Simulation summary

crystal; space group; functional; formation energy [eV/atom]; experiment
BeFeV2P2; P-4m2; r²SCAN+rVV10; -0.7; -
NaLaMg2Pb2; P4/nmm; DFT (r2SCAN); -0.5; -
quadruple perovskite Mn7LaO12; C2/m; r²SCAN+U; -2.3; -
NiMg2La; Cmcm; DFT (PBE); -0.2; -
MnCs2Cl4; I4/mmm; r²SCAN+U; -2.1; MnCs2Cl4 (phase not stated): formation enthalpy = -333.8 kcal/mol (298 K, solution calorimetry)
Nb3N4; I-43d; DFT (r2SCAN); -0.9; -
LaTl2Br5; Cmcm; r²SCAN+rVV10; -1.6; -
RuAgF8; P-1; DFT (PBE); -1.4; -
TiRb2Sb2S6; R-3; r²SCAN+rVV10; -1.0; -
infinite-layer FeBaO2; -; DFT (r2SCAN); -2.1; -
PaBa2P3; C2/m; r²SCAN+rVV10; -1.4; -
Cr2O(PO4); C2/c; r²SCAN+U; -2.3; -